Computed values

C on Si's site next to interstitial H in 4H-SiC [P63mc] (4H polytype, charge 0, spin 1/2, on the hexagonal site of Si, about Cs symmetry, nucleus: C with 3 C at 1.57 Å and 1 H at 1.65 Å, part of the defect and with the most spin) was studied in DFT-HSE06, where its isotropic ¹³C hyperfine coupling constant equals 103 MHz, its dipolar ¹³C hyperfine coupling constant T (A∥ = a_iso + 2T) equals 61.4 MHz, its spin density integrated over the atom's Voronoi cell equals 0.524 electrons, its l = 0 projected spin population in the atom's PAW sphere equals 0.026 electrons and its l = 1 component of the spin population in the atom's PAW sphere equals 0.334 electrons.